Computed values

| Crystal | Symmetry | System | Method | Remark | Result |
|---|---|---|---|---|---|
| TiAl3 | I4/mmm, tetragonal | point defect I_i, energetically most favorable site, I dislodges Al and takes its place, 4 Ti and 8 Al around I, host Al moved off regular sites | r²SCAN | - | shortest I-Ti interatomic distance 2.69 Å; shortest I-Al interatomic distance 2.98 Å; I offset from the closest perfect-lattice Al position (a vacancy) 0.02 Å |
| c-BN | - | C_B–S_N complex, charge +1, spin 1/2, about C3v symmetry, nucleus: N with 4 B at 1.54 to 1.56 Å, 3.68 Å from the atom with the most spin, mean of 3 alike | DD-PBE0 on HSE06 geometries | - | a_iso(¹⁴N) 5.27 MHz; ¹⁴N anisotropic hyperfine constant b (A∥ = a + 2b) 0.26 MHz; ¹⁴N quadrupole coupling constant e²qQ/h -0.14 MHz; spin-up minus spin-down electron count in the atom's Voronoi cell 0.005 electrons |
| Sn(CH3)3(OH) + H2O → Sn(CH3)2(OH)2 + CH4 (gas-phase protonolysis) | - | - | ωB97X-D3(BJ) | - | entropy change from separated reactants to the transition state on the singlet potential energy surface at 298 K and 1 bar -164.6 J/(mol K); zero-point energy correction to the activation enthalpy from separated reactants (singlet pathway) -1.0 kJ/mol |
| the reaction Ru(dmpd)2* → Ru(dmpd)* + dmpd* on Ru(0001) precovered with 5.0 O per nm² | - | 1.59 nm² cell, dmpd: 2,4-dimethylpentadienyl | harmonic transition-state theory on r2SCAN+rVV10//rev-vdW-DF2 | the same calculation in rev-vdW-DF2 missed its lab check on clean surfaces' barriers; any barrier to entering the layer is left out; DFT didn't follow the whole path; may be too fast, as any rise to the separated fragments isn't counted | log10 of the reactive sticking coefficient at 300 °C, neglecting site blocking by the layer 0.0 |
| interstitial H in amorphous In-Mg oxide (In:Mg = 5:1) | - | charge +1, as a hydroxyl whose O is bonded to In at 2.08 Å, In at 2.11 Å, with the next O 1.51 Å from H | r²SCAN | a learned potential made the glass; this method's wavenumbers just missed their lab check | ν_O-H (harmonic) 2608 cm-1; bond length d(O-H) 1.022 Å; Bader charge of H 0.62 e |
| an α-In2Se3-type monolayer of Ga2SSe2 (S-Ga-Se-Ga-Se from the bottom) | - | the polar form is the one with its fourfold metal below, uniform polarization reversal at fixed lattice, starting with the fourfold metal below and sixfold above, s is the path length over all atoms | r2SCAN+rVV10 | not checked against measurements | ΔE(s = 2.27 Å) 72.9 meV per 5-atom cell; ΔE(s = 2.58 Å) 85.3 meV per 5-atom cell; ΔE(s = 2.89 Å) 88.3 meV per 5-atom cell; ΔE(s = 3.31 Å) 79.0 meV per 5-atom cell; ΔE(s = 3.64 Å) 58.7 meV per 5-atom cell; ΔE(s = 3.96 Å) 39.3 meV per 5-atom cell |
| amorphous ternary oxide containing indium and gallium in a mole ratio of 3 to 1 | - | In atom (bonded to 5 O; to 4 O without the defect; 2.99 Å from the defect) at interstitial H (charge -1; as a hydroxyl; nearest metals In at 2.6 Å, In at 2.6 Å, In at 3.0 Å, In at 3.0 Å and Ga at 3.2 Å) | HSE06 on r2SCAN geometries | such values missed their lab check, which had only other elements; a learned potential made the glass; it may ionize in a larger cell; metals trap two of the electrons, and in HSE06 such forms are almost never as stable as charge +1; includes a lasting rearrangement of the glass | quadrupole coupling constant C_Q of ¹¹⁵In 323 MHz |
| amorphous In-Ga-Zn oxide (In:Ga:Zn = 1:3:6) | - | O atom (bonded to 1 In, 1 Ga and 2 Zn; 3.74 Å from the defect) at interstitial H (charge -1; as a hydroxyl; nearest metals Zn at 2.6 Å, Zn at 2.7 Å, Zn at 2.9 Å, Ga at 3.0 Å and In at 3.2 Å) | LAK on r2SCAN geometries | such values missed their lab check; a learned potential made the glass; it may ionize in a larger cell; metals trap two of the electrons, and in HSE06 such forms are almost never as stable as charge +1 | ¹⁷O QCC (C_Q) 2.21 MHz |
| amorphous In-Ga-Zn oxide (In:Ga:Zn = 3:2:1) | - | O atom (bonded to 2 In and 2 Ga; 3.94 Å from the defect) at interstitial H (charge -1; as H on metal; nearest metals Ga at 1.7 Å, Ga at 1.9 Å, Ga at 2.8 Å, Ga at 2.9 Å and In at 3.3 Å) | r²SCAN | such values missed their lab check; a learned potential made the glass; usually not the lowest form at this charge | ¹⁷O QCC (C_Q) 1.11 MHz; asymmetry parameter η of the electric field gradient tensor 0.26 |
| amorphous In-Ga oxide (In:Ga = 1:5) | - | In atom (bonded to 5 O; to 6 O without the defect; 2.41 Å from the defect) at an O vacancy (charge 0; the missing O was bonded to 1 In and 2 Ga; nearest metals Ga at 1.3 Å, Ga at 1.8 Å, In at 2.4 Å, Ga at 3.3 Å and Ga at 3.6 Å) | HSE06 on r2SCAN geometries | such values missed their lab check, which had only other elements; a learned potential made the glass | quadrupole coupling constant C_Q of ¹¹⁵In -262 MHz |
| AlN | - | Zr_Al–H_i complex, charge 0, Cs symmetry, local vibrational mode: the highest of 3, mainly a stretch of Zr-H | RPBE at r2SCAN's lattice | - | harmonic wavenumber 1804 cm-1 |
| the reaction SiH2I2* → SiH2I* + I* on Si-terminated CoSi2(111) precovered with 4.0 (Cp) per nm² | - | 1.49 nm² cell | RPBE//rev-vdW-DF2 | the layer rearranges into a higher form than its reference, and a lower one may exist; the layer has a lower arrangement that the search missed; a lower path may have been missed; no saddle, and the path may rise further | maximum energy along the proposed path relative to the separately adsorbed products 1.10 eV |
| ferroelectric Pca2_1 Hf0.5Zr0.5O2(001) film sandwiched between Ta-terminated TaN(111) electrodes under short-circuit conditions | - | 8 cation layers, ordered alloy, rock-salt TaN strained to match the film, abrupt interfaces, single domain, polarization referenced to cubic fluorite | TASK on r2SCAN+rVV10 geometries | the same calculation in r2SCAN+rVV10 missed its lab check; an electrode reconstructed; includes any change in the interface's bonding | electron barrier change ΔΦn upon polarization switching (away from the electrode minus toward it) -0.93 eV |
| unpassivated Pt(111) surface | - | reaction Ni(CO)4 → Ni(CO)3* + CO* (dissociative adsorption), 1.07 nm² surface cell | r2SCAN+rVV10 | its electronic state is in doubt | Bader charge of reacting Pt (TS) 0.01 e; Bader charge of reacting Ni (TS) 0.55 e; Bader charge of reacting C (TS) 1.05 e |
| amorphous In-Ga-Zn oxide (In:Ga:Zn = 1:2:1) | - | O atom (bonded to 1 Ga and 2 Zn at 1.82 to 1.93 Å) (the lower in coupling of 2 such), defect-free, quenched sample 6 | r²SCAN | such values missed their lab check; a learned potential made the glass | ¹⁷O QCC (C_Q) 4.83 MHz; asymmetry parameter η of the electric field gradient tensor 0.55 |
| Ni | Fm-3m, cubic | point defect B_i, ferromagnetic, energetically preferred site, B with 6 Ni neighbors | RPBE | rough, from a coarse k-mesh | relaxation volume 8.5 Å3 |
| ferroelectric Pca2_1 HfO2(001) film sandwiched between Pt(111) electrodes under short-circuit conditions | - | 8-cation-layer monodomain film, abrupt interfaces, face-centered cubic platinum strained to match, cubic fluorite as the polarization reference | PBEsol with a finer k-mesh on r2SCAN+rVV10 geometries | the same calculation in HSE06 missed its lab check; the electrode is strained by up to 6.2%; an electrode reconstructed | Φp (P pointing toward the interface) 1.26 eV |
| gas-phase ligand exchange Sc(Me-amd)Cp2 + Si2H6 → ScHCp2 + CH3NC(CH3)N(CH3)SiH2SiH3 | - | Me-amd: N,N'-dimethylacetamidinate | ωB97M-V//ωB97X-D3(BJ) | not checked against measurements | singlet TS enthalpy at 298 K with respect to the isolated reactants (step 1 of 2) 44.1 kJ/mol |
| SiH2Cl2* → SiH2Cl* + Cl* step on Si-terminated Mo3Si(110) at a PF3 precoverage of 3.7 nm⁻² | - | surface cell area 1.35 nm² | RPBE//rev-vdW-DF2 | not checked against measurements; the layer rearranges into a higher form than its reference, and a lower one may exist; an adsorbed state may be short-lived | energy change of the surface reaction, each species adsorbed on its own -0.17 eV |
| InN (space group P63mc) with 2.78% O occupancy of the N sites (8.9×10²⁰ O atoms per cm³) | - | periodic dopants in the neutral charge state, lattice vectors of the r2SCAN-relaxed undoped host, spin-orbit effects omitted | LAK on r2SCAN geometries | the same calculation in HSE06 missed its lab check | calculated bandgap shift upon doping, measured between the host-like band edges -0.071 eV |
| bulk solid phase of BaF2 | Fm-3m | etch reaction BaF2(s) + 2 HI(g) → BaI2(g) + 2 HF(g) | RPBE//r2SCAN+rVV10 | only r2SCAN+rVV10 has a lab check's verdict | ΔE_overall per atom removed 2.28 eV |
| cubic BN (F-43m) containing 2.7×10²¹ cm⁻³ substitutional Cd on B sites (3.12% site fraction) | - | periodic dopants in the neutral charge state, lattice vectors of the r2SCAN-relaxed undoped host, spin-orbit effects omitted | HSE06 on r2SCAN geometries | not checked against measurements | calculated undoped band-gap energy Eg0 5.785 eV |
| silyl-transfer reaction MoBr4 + Si2Cl6 → Mo(SiCl3)Br3 + SiBrCl3 in the gas phase | - | - | ωB97X-D3(BJ) | - | Mo–Si internuclear separation for the new bond in the first-listed product 2.43 Å; MBO of the newly formed Mo–Si bond in product 1 1.02; Hirshfeld atomic charge of molybdenum in product 1 0.41 e; distance between the newly bonded Si and Br atoms in the second product 2.18 Å; second-product Mayer bond order for the newly created Si–Br bond 1.25; Hirshfeld partial charge q(Si) in the second product 0.32 e |
| Ge | - | Sb_Ge–v_Ge complex, at the measured lattice, charge -2, spin 1/2, about Cs symmetry, nucleus: Sb with 3 Ge at 2.64 to 2.65 Å, part of the defect, 3.37 Å from the atom with the most spin | r2SCAN on HSE06 geometries | probably depends on the cell's size | ¹²¹Sb nuclear quadrupole coupling constant 162 MHz; spin-up minus spin-down electron count in the atom's Voronoi cell 0.004 electrons |
| GaAs | - | B_Ga–Ga_As complex, charge +1, spin 1/2, about Cs symmetry, nucleus: As with 4 Ga at 2.45 to 2.48 Å, 3.79 Å from the atom with the most spin, mean of 2 alike | PBEsol on HSE06 geometries | probably depends on the cell's size; the isotropic part lacks core polarization; in a test radical the isotropic part was over 25% off the all-electron value | isotropic part of the ⁷⁵As hyperfine interaction 26.8 MHz; ⁷⁵As anisotropic HFCC (A∥ − A_iso)/2 10.9 MHz |
| CH3CCHC(CH3)O* → CH3CCHCCH3* + O* on Al/Cu-terminated θ-CuAl2(101) | - | - | RPBE//rev-vdW-DF2 | the surface itself rearranges | intrinsic activation energy of the surface step, from the adsorbed reactant 0.27 eV |
| GaN | - | Mg_Ga–Be_i complex, charge +1, Cs symmetry, local vibrational mode: the highest of 8 | r²SCAN | - | harmonic wavenumber 860 cm-1 |
| monoclinic hafnium dioxide | - | Tc atom occupying a Hf lattice site, charge -2, spin 1/2, about C1 symmetry, nucleus: Tc with 6 O at 2.07 to 2.33 Å, part of the defect and with the most spin | DD-PBE0 on HSE06 geometries | - | spin-up minus spin-down electron count in the atom's Voronoi cell 0.875 electrons |
| a 5-atom Bi cluster on bare cubic TaN(100), distorted | - | lowest form found, unreacted with the surface | RPBE | the same calculation in r2SCAN+rVV10 missed its lab check; a larger cell may hold a lower, longer shape; a soft, vacancy-free slab, unlike the real crystal | average adatom–adatom binding energy per atom of the cluster, isolated-adatom reference (positive = attractive) 0.37 eV; single-atom removal energy, referenced to an isolated adatom on the surface 0.11 eV |
| amorphous In-Ga-Zn-O (In:Ga:Zn = 3:1:1) | - | O atom (bonded to 3 In and 1 Ga; 2.77 Å from the defect) at an O vacancy holding one H (charge +1; as H on metal; the missing O was bonded to 4 In; nearest metals In at 2.1 Å, In at 2.2 Å, In at 2.6 Å, In at 2.6 Å and In at 3.7 Å) | r²SCAN | such values missed their lab check; a learned potential made the glass | ¹⁷O QCC (C_Q) -1.42 MHz; asymmetry parameter η of the electric field gradient tensor 0.49 |
| amorphous ternary oxide containing indium and zinc in a mole ratio of 1 to 2 | - | Zn atom (bonded to 4 O; 3.62 Å from the defect) (the higher in coupling of 2 such) at interstitial H (charge -1; as H on metal; nearest metals Zn at 1.7 Å, Zn at 1.7 Å, Zn at 2.6 Å, Zn at 2.7 Å and Zn at 2.9 Å) | HSE06 on r2SCAN geometries | such values missed their lab check; a learned potential made the glass; usually not the lowest form at this charge; includes a lasting rearrangement of the glass | ⁶⁷Zn NQCC (C_Q) 11.2 MHz |
| a-InGaZnO4 at a low density of 5.53 g/cm³ | - | metal with a share of the trapped electrons at an O vacancy (charge 0) | HSE06 ΔSCF on r2SCAN geometries | not checked against measurements; a learned potential made the glass; some sites may ionize in a larger cell; some sites include a lasting rearrangement of the glass | Ga 2p BE shift vs. the defect-free film's Ga mean (average of 23 Ga sites) -0.54 eV; minimum Ga 2p core-level binding-energy shift over 23 Ga sites (relative to the Ga mean in the defect-free film) -1.35 eV; Ga 2p binding energy minus its mean over Ga atoms in the defect-free film, highest of 23 sites where the atom in question is Ga 0.25 eV; 1-sigma scatter of the Ga 2p core-electron binding energy shift (ΔCEBE) across 23 sites where the atom concerned is gallium 0.35 eV; In 3d BE shift vs. the defect-free film's In mean (average of 26 In sites) -0.36 eV; minimum In 3d core-level binding-energy shift over 26 In sites (relative to the In mean in the defect-free film) -1.56 eV |